[r2SCAN meta-GGA] BaPdZn2 (R-3m, #166), under biaxial strain of +2.4% in the (0001) plane: atomic volume = 25 Å3/atom